DFT results

Formula  Symmetry  System  Functional  Net spin on the atom (in its Voronoi cell) [electrons]
monoclinic hafnium dioxide  P2_1/c  (S_O–Zr_Hf) defect complex, charge -1, spin 1/2, on the O site with 3 Hf at a mean 2.08 Å, about C1 symmetry, nucleus: Hf with 7 O at 2.05 to 2.25 Å, 3.49 Å from the atom with the most spin  PBEsol on HSE06 geometries  0.017
4H-carborundum  -  (B_C–Si_C) defect complex, 4H polytype, charge 0, spin 1/2, on the quasi-cubic site of C and the quasi-cubic site of C, about C1 symmetry, nucleus: Si with 3 C at 1.88 to 1.89 Å and 1 B at 1.98 Å, 1.98 Å from the atom with the most spin  DD-PBE0 on HSE06 geometries  0.083